Simulation summary

YB₁₂/Si(110) stack by r2SCAN with HSE06 band edges (remark: this method failed its lab check) → electron barrier 0.65 eV, hole barrier 0.47 eV
BaCa on a SiO₂ substrate by r2SCAN with HSE06 band edges (remark: a learned potential made the glass; doubtful) → hole barrier 6.402 eV
Au(111)–lithiophosphate-type Li₃PO₄(110) interface by r2SCAN+rVV10 (remark: this method failed a lab check: a work of adhesion's change between two substrates) → work of separation 0.43 J/m², work of adhesion (at most twice the metal's surface energy) 0.43 J/m², contact angle 130 degrees
YSb(100) [Fm-3m]/Ba₂PbO₄(001) [I4/mmm] by r2SCAN+rVV10 → shortest distance across 2.08 Å, interface dipole 1.64 eV
R3c LiTaO3(11-20) on P41212 MgAs4(103) by r2SCAN+rVV10 with HSE06 band edges → valence offset (film less substrate) -3.84 eV, conduction offset (film less substrate) 0.01 eV
InGaP₂(100) [P-4m2] [zincblende (110)]/CdSnP₂(110) [I-42d] interface by r2SCAN+rVV10 with HSE06 band edges (remark: not checked against measurements) → valence offset (film less substrate) -0.04 eV, conduction offset (film less substrate) 0.54 eV
LaCuO₂(01-12) [R-3m]/BaCu₂S₂(001) [Pnma] by r2SCAN+rVV10 → work of separation 1.03 J/m², shortest distance across 1.86 Å, interface dipole -1.52 eV
Ta₂B(101) [I4/mcm]/BaMg₂Sb₂(10-11) [P-3m1] interface by r2SCAN+rVV10 with HSE06 band edges (remark: this method failed a lab check: a barrier's change between two metals on one substrate) → electron barrier 0.16 eV, hole barrier 1.00 eV
Lu/AlN(0001) stack by r2SCAN with HSE06 band edges (remark: this method failed its lab check) → electron barrier 2.62 eV, hole barrier 2.99 eV
W(111) [Im-3m]/Pd₃P₂S₈(0001) [P-3m1] by r2SCAN+rVV10 → shortest distance across 2.34 Å, interface dipole -1.40 eV
I-42d CuAlTe2(103) on I-42d CuInSe2(103), fit 2 by r2SCAN+rVV10 with dielectric-dependent hybrid r2SCAN band edges (remark: not checked against measurements) → valence offset (film less substrate) 0.31 eV, conduction offset (film less substrate) 1.77 eV
ZrSiS(001) [P4/nmm]/IrO₂(110) [P4₂/mnm] by r2SCAN+rVV10 → work of separation 0.90 J/m², shortest distance across 1.66 Å, contact potential -1.25 eV